Calculated properties

We ran r²SCAN on hexagonal Zr₃Cu₂In₃ in P-62m, no. 189 and found that its plasma frequency is 2.33 eV, its rms Fermi velocity is 2.32 ×10⁵ m/s, its resistivity times mean free path is 23.3 ×10⁻¹⁶ Ω m², its lowest plasma frequency is 2.19 eV, its highest plasma frequency is 2.58 eV and its resistivity times mean free path along best axis is 21.0 ×10⁻¹⁶ Ω m². We ran r²SCAN on BaZn(TeO3)Cl2 in Pnma and found that its energy above hull is 0.0 meV/atom, its cohesive energy is 4.05 eV/atom, its density is 4.42 g/cm³ and its formation energy with spin-orbit coupling is -1.931 eV/atom.